We ran PBEsol ΔSCF on r2SCAN+rVV10 geometries on a Hf atom (bonded to 4 Br, and to 2 O of the surface) of intact adsorbed HfBr4 on a-HfO₂ functionalized with OH at 6.7 groups/nm² (at a coverage of 0.84/nm²) (remark: its lab check passed, but had no case like this; one small patch, and a learned potential made the glass; its calibration, in a metal, may not carry over; less sure for a transition metal in a compound) and found that its EB(Hf 4f7/2) (adsorbate-free surface E_vac = 0, calibrated to one experimental line) is 21.17 eV.